{"formula": "Mg2Pd3Sb (magnesium palladium antimonide)", "sg": "P-3m1, no. 164", "xc": "r2SCAN", "volume [Å3/atom]": 17}
{"formula": "NiSn", "sg": "P63/mmc", "case": "on the lattice of IrSn", "xc": "r2SCAN", "remark": "without LO-TO splitting", "highest phonon wavenumber at q = 0 (without LO–TO splitting) [1/cm]": 161}
{"formula": "Ce4Mn4SiGe3", "sg": "I4mm", "case": "at 20 GPa", "xc": "r2SCAN", "relative volume change [%]": -14.40}
{"formula": "ordered Ga0.8Al0.2Sb", "sg": "I-4, no. 82", "xc": "HISS", "stiffness matrix element C13 [GPa]": 41.07, "stiffness matrix element C33 [GPa]": 96.14, "stiffness matrix element C44 [GPa]": 48.25, "Hill-averaged Poisson ratio": 0.234, "Vickers hardness HV from an empirical formula [GPa]": 5.815, "polycrystalline longitudinal elastic wave velocity vl [km s⁻¹]": 4.557}
{"formula": "ordered As2Se1.5Te1.5", "sg": "Cm, no. 8", "case": "under biaxial strain of -1% in the (100) plane", "xc": "r2SCAN+D3(BJ)", "longest Se–neighbour distance in the first coordination sphere [Å]": 2.962, "(100) out-of-plane strain [%]": 0.840}
{"formula": "In2AlP2As", "sg": "I-4m2", "case": "+1.6% biaxial strain in the (001) plane", "xc": "PBEsol", "E_strained − E_unstrained [meV per atom]": 3.499, "average in-plane stress (tensile positive) [GPa]": 1.424}
{"formula": "Cs2NaGaI4 (cesium sodium gallium iodide)", "sg": "P2/m, no. 10", "xc": "PET-OMat-S (machine-learned potential)", "remark": "without LO-TO splitting", "highest phonon wavenumber at q = 0 (without LO–TO splitting) [1/cm]": 106}
{"formula": "BiSb3S4TeSe", "sg": "Cm, no. 8", "xc": "r2SCAN+D3(BJ)", "theoretical band-gap energy [eV]": 0.8}
{"formula": "ordered Ga0.5Al0.5Bi", "sg": "R3m, no. 160", "xc": "vdW-DF3-opt2", "electronic density of states near the Fermi level (within about 0.2 eV) [states/eV per atom]": 0.065}
{"formula": "ordered MgS0.25Se0.75", "sg": "Pm-3m, no. 221", "case": "[110] axis strained uniaxially by +1.6%", "xc": "PBEsol", "volume [Å3/atom]": 20}
{"formula": "AlSiS", "sg": "R-3m, no. 166", "case": "+1.5% biaxial strain parallel to (0001), zero out-of-plane strain", "xc": "HSE06+D3(BJ)", "theoretical band-gap energy [eV]": 1.8}
{"formula": "CuAgSb (copper silver antimonide)", "sg": "P4/nmm, no. 129", "xc": "HSE06", "ΔEf [eV/atom]": 0.0}
{"formula": "intermetallic Hf2V3Co", "sg": "R-3m, no. 166", "case": "[11-20] axis strained uniaxially by +1%", "xc": "r2SCAN", "electronic density of states near the Fermi level (within about 0.2 eV) [states/eV per atom]": 0.633, "E_strained − E_unstrained [meV per atom]": 0.785, "σ_uniaxial (tensile > 0) [GPa]": 1.642}
{"formula": "VInSbF6", "sg": "P3, no. 143", "case": "+2% biaxial strain parallel to (0001), zero out-of-plane strain", "xc": "HSE06", "theoretical band-gap energy [eV]": 2.6}
{"formula": "GdCuMnGe2 (gadolinium copper manganese germanide)", "sg": "I-4m2, no. 119", "xc": "HISS", "theoretical band-gap energy [eV]": 0.0}
{"formula": "TiSiC2", "sg": "P-4m2, no. 115", "xc": "r2SCAN", "remark": "without LO-TO splitting", "highest phonon wavenumber at q = 0 (without LO–TO splitting) [1/cm]": 774}
{"formula": "MgAu2Se4 (magnesium gold selenide)", "sg": "I41/a, no. 88", "xc": "r2SCAN+D3(BJ)", "theoretical band-gap energy [eV]": 0.4}
{"formula": "Cs2KBr3 (cesium potassium bromide)", "sg": "P-3m1, no. 164", "xc": "MS0", "volume [Å3/atom]": 45}
{"formula": "intermetallic Ta3In3Al2", "sg": "P-62m, no. 189", "xc": "PBEsol", "volume [Å3/atom]": 18}
{"formula": "intermetallic Fe2Mn5CoAl4", "sg": "I4mm, no. 107", "xc": "PBEsol", "remark": "doubtful", "magnetic moment per atom [μ_B/atom]": 0.8}
{"formula": "Mg4RhAg", "sg": "P4/mmm", "case": "at 3 GPa", "xc": "r2SCAN", "relative volume change [%]": -4.117}
{"formula": "RbKPdBr4 (rubidium potassium palladium bromide)", "sg": "Pmmm, no. 47", "case": "pressure: 6 GPa", "xc": "HSE06", "theoretical band-gap energy [eV]": 2.3}
{"formula": "ZrTiNSe", "sg": "R3m, no. 160", "xc": "PET-OMat-S (machine-learned potential)", "polycrystalline shear modulus in the Voigt-Reuss-Hill approximation [GPa]": 86.92, "Hill-averaged Young's modulus [GPa]": 218.8, "stiffness matrix element C11 [GPa]": 247.6, "stiffness matrix element C12 [GPa]": 80.07, "stiffness matrix element C13 [GPa]": 110.3, "stiffness matrix element C33 [GPa]": 270.1}
{"formula": "intermetallic Mo2Ni", "sg": "I4/mcm, no. 140", "case": "using the Ta2Ni cell parameters", "xc": "HSE06", "theoretical band-gap energy [eV]": 0.0}
{"formula": "intermetallic NbV3Ni8", "sg": "Immm, no. 71", "xc": "r2SCAN", "electronic density of states near the Fermi level (within about 0.4 eV) [states/eV per atom]": 0.648}
{"formula": "ordered CuIn0.5Ga0.5Se2", "sg": "I-4, no. 82", "xc": "r2SCAN0", "theoretical band-gap energy [eV]": 3.0}
{"formula": "Fr2AsCl5", "sg": "I4mm, no. 107", "case": "under biaxial strain of -0.75% in the (001) plane", "xc": "PET-MAD-S 1.6 (machine-learned potential)", "E_strained − E_unstrained [meV per atom]": 0.255, "average in-plane stress (tensile positive) [GPa]": -0.136}
{"formula": "NbSnS2Se2", "sg": "P-6m2", "xc": "PBEsol+DMFT", "long-time d-shell moment in the paramagnet (maximum over sites) [μB]": 0.273, "largest instantaneous d-shell magnetic moment [μB]": 1.700, "quasiparticle mass renormalization": 1.156}
{"formula": "CaAuSb (calcium gold antimonide)", "sg": "P63mc, no. 186", "case": "[1-100] axis strained uniaxially by -2.4%", "xc": "PET-OMat-S (machine-learned potential)", "E_strained − E_unstrained [meV per atom]": 3.755, "σ_uniaxial (tensile > 0) [GPa]": -1.982}
{"formula": "CuC2NH2I", "sg": "P-1", "xc": "PET-MAD-S 1.6+D3(BJ) (machine-learned potential)", "volume [Å3/atom]": 15}
{"formula": "As2SSe2", "sg": "R-3m, no. 166", "xc": "rVV10", "stiffness matrix element C33 [GPa]": 46.59, "stiffness matrix element C44 [GPa]": 19.37, "Hill-averaged Poisson ratio": 0.246, "polycrystalline longitudinal elastic wave velocity vl [km s⁻¹]": 4.004, "isotropic aggregate VS [km s⁻¹]": 2.324, "θD from elastic constants [K]": 269.4}
{"formula": "Ca2Pt3Ag", "sg": "R-3m", "case": "on the lattice of Ca2Pt3Cu", "xc": "optB86b-vdW", "theoretical band-gap energy [eV]": 0.0}